- aluminum gallium telluride AlGa$_{3}$Te$_{10}$ (space group P1): DFT-LDA (remark: doubtful: it includes the strain energy of another functional's geometry) enthalpy of mixing ΔH$_{mix}$ from the C2/m end members Al$_{2}$Te$_{5}$ and Ga$_{2}$Te$_{5}$ 1.270 meV per atom
- aluminum gallium telluride Al$_{3}$GaTe$_{10}$ (space group P1): HSE06+D3 enthalpy of mixing ΔH$_{mix}$ from the C2/m end members Al$_{2}$Te$_{5}$ and Ga$_{2}$Te$_{5}$ 0.538 meV per atom
- aluminum gallium telluride AlGaTe$_{5}$ (space group P1): HSE06+D3 enthalpy of mixing ΔH$_{mix}$ from the C2/m end members Al$_{2}$Te$_{5}$ and Ga$_{2}$Te$_{5}$ 0.405 meV per atom